Calculated properties

## Rh-In compound Rh7In3 [C2/m, #12], (100) surface, slab thickness = 13.7 Å
PBEsol results
surface energy σ: 1.73 J m⁻²

## V-Mn-Ga compound VMnGa [I4mm, #107]
r2SCAN results
lowest optical-branch frequency at the BZ center (negative for an imaginary mode): 192.1 cm⁻¹

## protactinium arsenide Pa3As4 [I-43d, #220], Bi substituting for As (Bi_As), sublattice concentration 1/16
r²SCAN+D3(BJ)-ATM results
DOS near E_F (about ±0.4 eV): 1.675 states/eV per atom

## Pt2NiAg [P4/mmm], (110) surface, 3.9 Å film
PBEsol results
⟨d_NN⟩: 2.574 Å
height difference between the highest and lowest nuclei in the film: 2.056 Å
minimum interatomic distance: 2.491 Å

## ordered Zr0.4Ti0.6C [R-3m, #166]
SOGGA results
DOS near E_F (about ±0.4 eV): 0.172 states/eV per atom

## C5Si3TiW [P3m1, #156], neutral C vacancy (V_C) (next to 1 Si and 3 Ti), vs. pure elements, 40 atoms/cell
PET-OMat-S (machine-learned potential) results
formation energy E_f: 1.10 eV

## orthorhombic silver aluminate, Pb substituting for Ag (Pb_Ag), sublattice concentration 1/8
PBEsol results
ΔE_sub: -0.61 eV

## hafnium titanium selenide Hf2TiSe6 [P-31m, #162]
HSE06+D3 results
calculated energy band gap: 0.70 eV

## HgZnSe2 [I-42d]
LDA results
remark: doubtful: it includes the strain energy of another functional's geometry
ΔH_f: -0.43 eV per atom

## indium tin selenide In2SnSe3 [P21/m, #11], Cd substituting for In (Cd_In) (7-fold site), with 12.5% cadmium
r2SCAN results
a-axis length: 6.546 Å
length of lattice vector b: 4.255 Å
length of lattice vector c: 12.96 Å
average of the 7 shortest interatomic distances from the doping site: 3.233 Å
lattice volume change on a per-atom basis: -0.170 %

## Hf3S6Te4Zr2 [Cm, #8], 2D sheet, 2 monolayers
HSE06+D3(BJ) results
workfunction: 4.95 eV

## MgYSc [P4/nmm], (001) surface, 13.8 Å film
PET-MAD-S 1.6 (machine-learned potential) results
surface energy σ: 1.27 J m⁻²

## Rh-Ni compound Rh3Ni4, (001)-oriented slab, film thickness ~12 Å, {100}-oriented with respect to the parent cubic axes, Ir in place of the outermost Rh
HSE06 results
DOS near E_F (about ±0.2 eV): 0.525 states/eV per atom
spin polarization near E_F: -36.93 %
largest local magnetic moment (spin contribution): 1.025 Bohr magnetons

## O3PSc [R3m, #160]
HSE06 results
G_Hill: 27.38 GPa
polycrystalline Young's modulus (Hill): 75.04 GPa
C11: 191.0 GPa
C12: 122.5 GPa
C13: 67.58 GPa
C33: 86.59 GPa

## zircon-type lanthanum vanadate, Ti substituting for vanadium (Ti_V), sublattice concentration 1/6
vdW-DF-cx results
total spin moment m_s of the cell: 0.998 Bohr magnetons
largest local magnetic moment (spin contribution): 0.160 Bohr magnetons

## Y2NiGe2 [C2/m]
WC results
remark: doubtful: it includes the strain energy of another functional's geometry
ΔH_f: -0.90 eV per atom

## potassium permanganate (KMnO4), (001)-oriented slab, slab thickness of about 11 Å
PBEsol results
electron affinity (EA): 5.60 eV

## Ag5Br2F3 [C2/m, #12]
PBEsol results
mean atomic volume: 17.5 Å^3/atom

## Co-Ni-Cu-Al compound CoNiCuAl3 [P4mm, #99], (110) surface, slab thickness = 6.1 Å
SOGGA results
remark: doubtful
largest local magnetic moment (spin contribution): 0.393 Bohr magnetons

## barium iridium oxide Ba2Ir3O9 [I23, #197], Ru substituting for Ir (Ru_Ir), sublattice concentration 1/6
HSE06 results
DOS near E_F (about ±0.4 eV): 0.258 states/eV per atom

## strontium rhodium arsenide SrRhAs [P213, #198], (001) surface, slab thickness = 6.5 Å
mBEEF results
DOS near E_F (about ±0.2 eV): 0.585 states/eV per atom

## PbS2SeSn2(100) surface [Cmc21, #36], slab thickness = 11.3 Å
HSE06 results
calculated minimum direct band gap: 1.266 eV

## Hf2ZrTi3N6 [P3m1], V substituting for Hf (site 2 of 2), 1 in 8
HSE06 results
remark: doubtful: it includes the strain energy of another functional's geometry
ΔE_sub: 1.40 eV

## ordered InP0.25As0.75 [P2221, #17], Te substituting for As (Te_As) (site 3 of 3), sublattice concentration 1/12
PBEsol results
calculated electronic gap between occupied and empty levels: 0.000 eV